H-covered Si(001)-2×1, reaction SnCl2(g) + H* → SnHCl2* (insertion in a surface bond) at a surface Si atom, 2.36 nm² cell by transition-state theory on rev-vdW-DF2//r2SCAN+rVV10 (remark: not checked against measurements) -> log_10 r for barrier crossing from the gas phase (r in s⁻¹ per unoccupied site, p = 1 Torr, T = 400 °C) -5.5, log_10 r for barrier crossing from the gas phase (r in s⁻¹ per unoccupied site, p = 1 Torr, T = 600 °C) -3.8, log_10 r for barrier crossing from the gas phase (r in s⁻¹ per unoccupied site, p = 1 Torr, T = 800 °C) -2.7, log_10 r for barrier crossing from the gas phase (r in s⁻¹ per unoccupied site, p = 1 Torr, T = 1000 °C) -1.9, log10 k for the surface reaction of the adsorbed reactant (k in s⁻¹, 400 °C) 1.9, log10 k for the surface reaction of the adsorbed reactant (k in s⁻¹, 600 °C) 4.4
low-cristobalite SiO2(101) with 4.9 Cl per nm², etch step (*O)3SiCl + H2O(g) → (*O)3Si(OH) + HCl(g) (H2O replacing Cl), 1.63 nm² surface cell by transition-state theory on rev-vdW-DF2//r2SCAN+rVV10 (remark: r2SCAN+rVV10 missed its lab check on barriers; a higher saddle may lie on the way) -> log10 of the pseudo-first-order rate constant in s⁻¹ per free site, from the gas at 1 Torr and 25 °C -8.0, log10 of the pseudo-first-order rate constant in s⁻¹ per free site, from the gas at 1 Torr and 250 °C -3.7, log10 of the pseudo-first-order rate constant in s⁻¹ per free site, from the gas at 1 Torr and 600 °C -1.3, log10 k (k in s⁻¹) at 25 °C, starting from the adsorbed state -0.9